First-principles data

Ba2ZrTiO6 [Amm2]; PBE; average electron effective mass 0.64 m_e
RbCdCl3 [P63mc]; r2SCAN; average electron effective mass 0.43 m_e
GaAlP2 [P-4m2]; PBE (remark: doubtful); average electron effective mass 0.48 m_e
cubic BaTiO3 [Pm-3m], +1% uniaxial strain along [111]; PBE; average electron effective mass 0.60 m_e [measured: unstrained BaTiO3 (P4mm): electron mass = 6.5 m_e]
B1 potassium bromide, at 4 GPa; rSCAN; average electron effective mass 0.35 m_e [measured: KBr (Fm-3m) at ambient pressure: electron mass = 0.7 m_e (polaron, cyclotron resonance)]
Ca2ZrPbO6 [P4/mmm]; PBEsol; average electron effective mass 0.24 m_e
Sn2LaKO6 [P4/mmm], -3% uniaxial strain along [001]; PBE+D3(BJ); average electron effective mass 0.20 m_e
HfSnS4 [P-3m1], at 1 GPa; PBE+D3(BJ); average electron effective mass 0.44 m_e
ZrHf3O8 [Pmm2], +1.5% biaxial strain in the (100) plane; PBEsol (remark: doubtful); average electron effective mass 1.15 m_e
Al4Cu3LiO8 [C2]; PBEsol; average electron effective mass 0.62 m_e
Zn6SeTe5 [P3m1], +2% uniaxial strain along [1-100], other dimensions held; vdW-DF-cx; average electron effective mass 0.12 m_e
SnPbSSe [Amm2], -2% uniaxial strain along [100]; rev-vdW-DF2 (remark: doubtful: the result may have an error that comes from the set-up or the analysis); average electron effective mass 0.22 m_e
eskolaite (chromia); PBEsol; average electron effective mass 2.14 m_e
Sn3ZnO4 [I4mm], -1% uniaxial strain along [001]; r²SCAN+D3(BJ); average electron effective mass 0.32 m_e
ZrHfGe2O8 [P2], on the lattice of HfZrTi2O8; PBE; average electron effective mass 0.60 m_e
Ge2As2Te5 [P-3m1]; r²SCAN+rVV10 (remark: doubtful: the k-points may have missed a band edge, or a crossing of bands); average electron effective mass 0.07 m_e